Simulation summary

Calculations on ordered In0.5Al0.5P (I-42d) (+3% biaxial strain in the (001) plane, other dimensions held) with GFN1-xTB (tight binding) (remark: without LO-TO splitting) yield a highest zone-center phonon of 355 cm⁻¹. With r2SCAN+rVV10, we obtain for CoNi3Cu2In2 (Fmmm) a formation energy of 0.01 eV per atom.